DFT results

Cu2Al2TeS3 [C2], neutral Te vacancy, Te-rich; DFT-HSE06; formation energy E_f: 2.81 eV
Mn3InN [Pm-3m], neutral N vacancy (VN), N-rich growth conditions; DFT-PBEsol; formation energy E_f: 2.85 eV
beta-PdCu, neutral Pd vacancy (VPd), Pd-rich growth conditions; DFT-r2SCAN; formation energy E_f: 1.35 eV
ZrAsSe [Immm], neutral Se vacancy (VSe), Se-rich growth conditions; DFT-r2SCAN; formation energy E_f: 2.68 eV
Nb4AlC3 MAX phase, neutral Al vacancy (VAl), Al-rich growth conditions; DFT-r2SCAN; formation energy E_f: 2.18 eV
InSe3 [P1], neutral In vacancy, In-rich; DFT-r2SCAN; formation energy E_f: 2.43 eV
SbSiTe3 [R-3], neutral Te vacancy (VTe), Te-rich growth conditions; r2SCAN+rVV10; formation energy E_f: 1.67 eV
Ce3Pd6Sb5 [Pmmn], neutral Sb vacancy (VSb), Sb-rich growth conditions; DFT-r2SCAN; formation energy E_f: 2.07 eV
BaNd4Se6 [Cmcm], neutral Se vacancy (VSe), Se-rich growth conditions; r2SCAN+rVV10; formation energy E_f: 4.20 eV
Zr6Rh7Al16 [Fm-3m], neutral Al vacancy (VAl), Al-rich growth conditions; DFT-r2SCAN; formation energy E_f: 2.54 eV
CdSc2S4 [Fd-3m], neutral S vacancy, S-rich; r2SCANh; formation energy E_f: 3.64 eV
Ba4Ta2O9 [P63/m], neutral O vacancy (VO), O-rich growth conditions; DFT-r2SCAN; formation energy E_f: 6.04 eV
Ba3Ag2S4 [C2/m], neutral Ag vacancy, Ag-rich; DFT-r2SCAN; formation energy E_f: 1.25 eV
Er2GeS [I41/amd], neutral S vacancy (VS), S-rich growth conditions; DFT-r2SCAN; formation energy E_f: 5.22 eV
BiGaO3 [Pcca], neutral Ga vacancy, Ga-rich; DFT-r2SCAN; formation energy E_f: 7.72 eV
Mg4Sn4O11 [P1], neutral O vacancy, O-rich; DFT-r2SCAN; formation energy E_f: 3.52 eV
LiIrIn2 [Fm-3m], neutral Li vacancy (VLi), Li-rich growth conditions; DFT-r2SCAN; formation energy E_f: 0.52 eV
Sm2GaTe [R-3m], neutral Ga vacancy, Ga-rich; DFT-r2SCAN; formation energy E_f: 1.62 eV
Hf3Al2N [P4132], neutral N vacancy, N-rich; DFT-r2SCAN; formation energy E_f: 4.15 eV
ordered CuIn0.5Al0.5Se0.5S1.5 [P1], neutral Cu vacancy (VCu), Cu-rich growth conditions; DFT-r2SCAN; formation energy E_f: 0.56 eV
LaAgTe2 [P2/m], neutral Ag vacancy (VAg), Ag-rich growth conditions; r2SCAN+rVV10; formation energy E_f: 0.85 eV
Ag2HgSnTe4 [I-4], neutral Te vacancy (VTe), Te-rich growth conditions; r2SCAN+rVV10; formation energy E_f: 1.43 eV
AgTaO3 [R-3c], neutral O vacancy (VO), O-rich growth conditions; DFT-r2SCAN; formation energy E_f: 4.90 eV
BaBiBS4 [C2/m], neutral Bi vacancy, Bi-rich; r2SCAN+rVV10; formation energy E_f: 3.05 eV